| compound | space group | case | functional | remark | result |
|---|---|---|---|---|---|
| IrF adsorbed on the Ir(111) surface precovered with 3.9 × 10^14 CO/cm² | - | 1.03 nm² of surface per periodic cell | r²SCAN+rVV10//rev-vdW-DF2 | the same calculation in rev-vdW-DF2 missed its lab check on clean surfaces | formation energy referenced to solid Ir and gas-phase HF and H2 1.04 eV; ΔΔE_ads vs. clean surface (positive = weaker binding) 0.39 eV |
| the 180° domain wall on (10-10) in wurtzite CuI | - | the zigzag inversion boundary IDB*, at -3% biaxial strain across the polar axis | DFT-PBEsol | not checked against measurements | ΔP between the adjacent domains 58.6 μC/cm² |
| H2* + Cl* → HCl* + H* on the aluminum-terminated (110) surface of Al3Ti | - | - | harmonic transition-state theory on optB88-vdW//rev-vdW-DF2 | the same calculation in rev-vdW-DF2 missed its lab check on barriers; DFT didn't follow the whole path | log10 of the forward rate constant in s⁻¹ at 200 °C, per site at unit coverages -4.1; log10 of the forward rate constant in s⁻¹ at 300 °C, per site at unit coverages -1.8; log10 of the forward rate constant in s⁻¹ at 400 °C, per site at unit coverages -0.1; log₁₀(k_−1/s⁻¹), reverse step, per site with θ = 1 for each reacting adsorbate, T = 300 °C 10.3 |
| trigonal Ta2N (tantalum nitride) | P-31m | O_{i} diffusion | RPBE on rescaled r²SCAN geometries | not checked against measurements | diffusion barrier in the (001) plane without zero-point correction 1.13 eV; Em in the (001) plane (incl. r2SCAN ZPE) 1.11 eV |
| wurtzite AlN | P63mc | vacancy on the N sublattice (V_{N}), charge -2, spin 1/2, about Cs symmetry, nucleus: N with 4 Al at 1.86 to 1.95 Å, 3.51 Å from the atom with the most spin, mean of 2 alike | r²SCAN on HSE06 geometries | - | ¹⁴N NQCC -0.22 MHz; Voronoi spin population of the atom 0.059 electrons |
| H-covered Si(001)-2×1, with one C atom just under the site | - | reaction H* + H* → H2(g) (recombinative desorption) at the two atoms of one dimer (Si-H and Si-H), cell cross-section 2.36 nm² parallel to the surface | r²SCAN+rVV10 | not checked against measurements | overall reaction energy, products separated 2.26 eV; surface reaction energy excluding product desorption 2.20 eV; ΔE_des of the gaseous product 0.06 eV |
| YF3(010) | - | reaction Y* + 3 F* + 2 pyridine(g) → Y vacancy + YF3(py)2(g) (py = pyridine) at a top Y atom (originally bonded to 8 F), simulation cell with a 1.66 nm² cross-section parallel to the surface | r²SCAN+rVV10 | not checked against measurements | overall reaction energy per atom removed 3.97 eV |
| loss of one H from BHOC(CH3)(CHC(CH3)(O))* to form BOC(CH3)(CHC(CH3)(O))* and H* on ruthenium (0001) | - | - | rev-vdW-DF2 | - | B–H distance in the transition state, breaking bond 2.06 angstrom; imaginary frequency of the transition state (magnitude, rigid slab) 328 1/cm; q_Bader(ads) at the TS -0.75 e; zero-point energy correction to the forward activation energy -0.06 eV |
| a Ge dangling bond (backed by two Ge and one Si) near the interface of SiO2 on relaxed Si0.25Ge0.75(001) | - | 0.5 Å into the Si0.25Ge0.75 from interface 2, total charge 0, reaction: Ge• + H2 → Ge-H + H | hybrid DFT (HSE06) | one path at one site in one model; the released atom ends up bonded, not free; more than one step, with one saddle converged; this method missed its lab check | ΔETS vs. DB⁰ + H2(g) 1.45 eV |
| P-4m2 Si3Ge with 7.5×10²⁰ N atoms/cm³ occupying 2.08% of the Si positions | - | ordered alloy, periodic array of neutral dopants, site beside 4 Si, at the undoped r2SCAN lattice, site symmetry m, no spin-orbit coupling | DFT (r2SCAN) | not checked against measurements | energy of the conduction valley at 0.33 of the way from Γ to Z relative to the band edge (undoped host) 0.189 eV |
| CH3N(CH)CH/IrAl(110) with mixed Al/Ir termination | - | - | rev-vdW-DF2 | - | Bader charge on the adsorbate (net) -0.17 e; work-function difference between the surface with and without the adsorbate, one adsorbate per 1.02 nm² -1.32 eV; highest harmonic vibrational frequency of the adsorbate 3060 1/cm |
| gas-phase reaction Zr(OMe)3(OiPr) → Zr(OMe)2(OiPr) + OMe | - | - | PBE0-D3(BJ) | not checked against measurements | bond dissociation enthalpy (BDE) at 298 K 447.8 kJ/mol; molar reaction entropy Δ_rS_m at 298 K and 1 bar 180 J/(mol K) |
| the aqueous cleavage of the Si-O bond of SiF2-O in the ring SiF2O(SiH2O) (a cluster model of strained SiO2) by F⁻ | - | 3 further explicit waters, etchant at 1 mol/L, associative path | PBE0-D3(BJ)/SMD//B3LYP-D4 | this method missed its lab check; the change with temperature is unreliable; rough, as its top isn't a saddle | log10(k_Eyring/s⁻¹) per bond at 80 °C with 1 mol/L etchant 5.5 |
| N3≡Ga• dangling bond near the SiO2/GaN(1-100) interface | - | at a depth of 0.6 Å in the GaN from interface 1 | hybrid DFT (HSE06) | one site in one model | net spin moment of the cell at charge -1 0.00 Bohr magnetons; distance from the Ga atom to its nearest bonded neighbor, N, in the -1 charge state 2.195 angstrom; IAO atomic charge of Ga for the defect in charge state -1 0.28 e |
| Si(110) with every top Si atom bearing a single H | - | etch step (*Si)(*SiH)2SiCl + Cl(g) → (*SiH)2SiCl2 + *Si• (Cl• breaking the Si-Si back bond), simulation cell with a 1.25 nm² cross-section parallel to the surface | r²SCAN+rVV10 | - | bond distance of the new Si–Cl bond in the final state 2.07 angstrom |
| gas-phase dissociative electron attachment e⁻ + Ta(NtBu)(NEtMe) → Ta(NEtMe) + NtBu⁻ | - | - | PBE0-D3(BJ)//ωB97X-D3(BJ) | not checked against measurements | thermochemical threshold at 0 K 5.63 eV |
| gas-phase dissociative electron attachment e⁻ + ZrF3(NMe2) → ZrF2(NMe2) + F⁻ | - | - | ωB97M-V//ωB97X-D3(BJ) | not checked against measurements | thermochemical threshold at 0 K 3.33 eV |
| amorphous In-Ga-O with In:Ga = 2:1 | - | In atom (neighbours O at 2.06, 2.08, 2.15, 2.20, 2.25 and 2.57 Å; nearest metal In at 3.13 Å), pristine, quenched model 1 | DFT (r2SCAN) | not checked against measurements; a learned potential made the glass | initial-state In 1s core-level shift (CLS) from the mean In binding energy in the defect-free film -0.10 eV |
| dehydrated amorphous SiO2 with strained, exposed Si sites and 1.4 free OH/nm² | - | N atom (bonded to 2 C and Si, and to Si of the surface) of intact adsorbed SiMe3(NMe2), surface coverage 0.69 nm⁻² | r²SCAN on r²SCAN+rVV10 geometries | one small patch, and a learned potential made the glass; the surface is metastable, as it has a lower form | ground-state QTAIM charge of N -1.58 e; N Bader charge (core-hole state, incl. hole charge) -1.36 e; number of electrons gained by the adsorbate on core-hole formation from Bader analysis, which overestimates the charge transfer 0.14 |
| nitrided SiO2/Si(001) | - | Si atom (bonded to 3 Si at 2.34 to 2.37 Å; 0.0 Å from the defect's centre; 0.3 Å into the Si from the interface) at a Si dangling bond (backed by three Si, a model of the Pb1 centre) (charge -1; 0.3 Å into the Si from the interface) in a stack | HSE06 ΔSCF | atoms' shifts narrowly missed their lab check; one small model of the interface; the frozen core made Si's shifts 12% too large in test molecules | Si 2p binding energy shift with respect to the average in the interior of defect-free silicon -1.53 eV |
| pristine Re(0001) surface | - | etch step HCl(g) → Cl (on 3 Re) + H (on 3 Re) (HCl breaking its H-Cl bond), simulation cell with a 1.05 nm² cross-section parallel to the surface | rev-vdW-DF2//r²SCAN+rVV10 | not checked against measurements | adsorption energy E_ads prior to reaction, with negative values for exothermic adsorption -0.30 eV; ΔE from the separated reactants to the product -2.26 eV |
| amorphous In-Zn oxide (In:Zn = 1:3) | - | Zn atom (neighbours O at 1.94, 1.96 and 1.98 Å; nearest metal Zn at 2.93 Å; 1.8 Å from the defect) with the most spin in its sphere at an O vacancy (charge +1; the missing O was bonded to 1 In and 3 Zn; nearest metals Zn at 1.8 Å, Zn at 2.0 Å, Zn at 2.4 Å, In at 2.6 Å and Zn at 3.1 Å) | HSE06 on r²SCAN geometries | a learned potential made the glass; it may ionize in a larger cell; this form is never the stable one in HSE06 | s-orbital spin population in the atom's PAW sphere 0.047 electrons; p component of the local spin magnetization in the PAW sphere 0.040 electrons; d contribution to the atomic spin moment inside the PAW sphere 0.003 electrons |
| the gas-phase ion-pair formation e⁻ + Sn(O)Me → SnO⁻ + CH3⁺ + e⁻ | - | - | ωB97M-V//ωB97X-D3(BJ) | not checked against measurements | thermochemical threshold at 0 K 9.72 eV |
| monoclinic HfZrO4 (hafnium zirconium oxide) | P21 | Ta incorporated on the Zr sublattice (Ta_{Zr}), ordered compound, μi set to the pure elements | hybrid DFT (HSE06) | a hybrid suits this metal reservoir poorly; not checked against measurements | formation energy with the Fermi level at midgap 1.55 eV; favoured charge state with the Fermi energy at the middle of the band gap 1 e; E_form at the VBM (q = +1) -1.32 eV; E_form at the VBM (q = 0) 3.35 eV; E_form at the VBM (q = -1) 8.47 eV |
| gas-phase reaction B(NEtMe)3 → BH(NEtMe)2 + MeN=CHMe | - | - | transition-state theory on ωB97M(2)//PBE0-D3(BJ) | not checked against measurements | log10(k∞/s⁻¹) at 200 °C -18.1; log10(k∞/s⁻¹) at 300 °C -12.5; log10(k∞/s⁻¹) at 400 °C -8.5 |
| MoOCl4 adsorbed at the bare (110) facet of NiAl | - | coverage 1.08 × 10¹⁴ cm⁻², molecular state | r²SCAN+rVV10 | this method missed its lab check; at best metastable, as a reacted form is lower in r2SCAN+rVV10 | adsorbate binding energy Eb (more negative = stronger binding) -3.22 eV |
| cyclo[C(CH3)(SiI)CHCHCHCH] on the Si termination of PtSi(011) (axis setting b < a < c) | - | - | rev-vdW-DF2 | - | shortest Si-Pt distance (adsorbate Si, surface Pt) 2.40 angstrom; shortest I-Si distance (adsorbate I, surface Si) 2.75 angstrom; shortest C-Si distance (adsorbate C, surface Si) 1.95 angstrom; longest carbon-carbon bond length in the adsorbate 1.58 angstrom; intra-adsorbate C–Si bond length 1.95 angstrom; intra-adsorbate Si–I bond length 2.74 angstrom |
| gas-phase reaction Ti(OiPr)4 + H2O → Ti(OH)(OiPr)3 + iPrOH | - | - | ωB97M-V//PBE0-D3(BJ) | not checked against measurements | enthalpy change of the reaction at 298 K 15.0 kJ/mol; free energy change ΔG for the reaction at 298 K, 1 bar 3 kJ/mol; free energy change ΔG for the reaction at 500 K, 1 bar -8 kJ/mol; free energy change ΔG for the reaction at 700 K, 1 bar -20 kJ/mol |
| pristine W(110) | - | reaction Mo(PhEt)2 → C16H19Mo* + H* (by C-H scission; Mo(PhEt)2 = bis(ethylbenzene)molybdenum) at a full inhibitor layer of (dimethylamino)trimethylsilane (bound by SiMe3(NMe2) → SiC5H14N* + ½ H2; 2.0 per nm²), 1.48 nm² supercell, gas pressure 10 Pa | transition-state theory on optB88-vdW//r²SCAN+rVV10 | not checked against measurements; an unconfirmed saddle; other bonds change too; the inhibitors move aside, over an unknown barrier; with estimated vibrations | Arrhenius Ea of the reaction from the adsorbed state at 250 °C 1.78 eV; log10 of the first-order rate constant for reaction of the adsorbed species, in s⁻¹, at 250 °C -5.5; log kb (base 10, backward reaction, s⁻¹) at 250 °C 8.6 |
| aqueous oxidation of the Si-H bond of Si(OSiH3)(SiH3)(OH)-H (a cluster model of silicon with oxygen) by HO2⁻ | - | 3 additional explicit water molecules, 1 M etchant, stepwise oxidation | ωB97M-V/C-PCM//B3LYP-D4 | this method missed its lab check; probably too high, as this functional overestimates saddles with a long O-O bond | free energy of the second transition state (formation of the H-O bond with cleavage of the Si-H and O-O bonds) with respect to the isolated reactants at 25 °C 37.9 kJ/mol |
| gas-phase reaction SiF3(OSiH3) → SiF3 + OSiH3 | - | - | a collision-limit estimate on r²SCAN-D4//PBE0-D3(BJ) | not checked against measurements | upper limit of log10 k∞ (k∞ in s⁻¹) at 200 °C -44.4; upper limit of log10 k∞ (k∞ in s⁻¹) at 300 °C -33.5; upper limit of log10 k∞ (k∞ in s⁻¹) at 400 °C -25.7 |
| gaseous [InMe2(OMe)]2 | - | - | PBE0-D3(BJ) | - | central-atom-to-ligand In-C distance 2.145 angstrom; central-atom-to-ligand In-O distance 2.175 angstrom; q(In) of the central atom, IAO 1.08 e; q_Bader(In), central atom 1.46 e; spacing between the two central atoms 3.353 angstrom |